Simulation summary

| compound | symmetry | functional | result |
|---|---|---|---|
| GaZn₂Pt₂ | P3̄m1 | r2SCAN | formation energy per atom -0.53 eV/atom |
| CuAuZr₄ | Cmmm | HSE06 | atomic volume 20.4 Å³/atom |